Calculated properties

tetragonal K2BaI4 (space group No. 122), wavelength: 2090 by at 2090 nm, r2SCAN carried to HSE06's gap by Miller's rule -> largest phase-matched effective d at 2090 nm 1.05 pm/V, phase-matched d²/n³ at 2090 nm 0.18 pm²/V², powder's d at 2090 nm 1.00 pm/V, largest d for like polarisations at 2090 nm 1.36 pm/V